Computed values

Compound, Space group, System, Method, Phonon frequency below which 50% of the heat is carried for a grain size of 100 nm [cm^-1], Phonon frequency below which 90% of the heat is carried for a grain size of 100 nm [cm^-1]
double perovskite RuTmSr2O6, -, at 300 K, r2SCAN, 72, 204
InMg2SbN4, Pmn21, at 300 K, r2SCAN, 100, 258
NaSrBO3 (sodium strontium orthoborate), P21/c, at 300 K, r2SCAN, 72, 265
CrPSe3S, C2/m, at 300 K, r2SCAN+rVV10, 45, 134
alpha-lanthanum metaborate, -, at 600 K, r2SCAN, 167, 820
LiNi2P3O10, P21/m, at 300 K, r2SCAN+U, 85, 209
InAgSeS, Cc, at 300 K, r2SCAN+rVV10, 38, 125
AlGaInSb3, Imm2, at 300 K, r2SCAN+rVV10, 53, 111
MgSrSbF, P4/nmm, at 600 K, r2SCAN, 60, 230
KGeON, Pca21, at 600 K, r2SCAN, 70, 390
Y2GeO7C, P-1, at 300 K, r2SCAN, 76, 228
Ba2Si (dibarium silicide), Pnma, at 600 K, r2SCAN, 34, 91
CdZn2S3, Cc, at 600 K, r2SCAN, 46, 125
PrOBr, P4/nmm, at 300 K, r2SCAN+rVV10, 84, 385
CdAg2SiSe2S2, Fmm2, at 300 K, r2SCAN, 33, 170
Ti2V4O9, P-3c1, at 300 K, r2SCAN+U, 114, 262
Tb2SiO4Se, Pbcm, at 300 K, r2SCAN, 73, 316
CeTeCl, P4/nmm, at 300 K, r2SCAN+rVV10, 77, 190
AlInCu2Se4, I-4, at 300 K, r2SCAN, 43, 81
RuZrCaO6, P-31c, at 300 K, r2SCAN, 59, 192
GaAlS3, Cc, at 600 K, r2SCAN, 59, 132
Pb2HgO2Cl2, C2/m, at 300 K, r2SCAN+rVV10, 41, 298
B2SeS2, I41md, at 300 K, r2SCAN, 122, 291
GaInMgS4, I-4, at 300 K, r2SCAN, 55, 110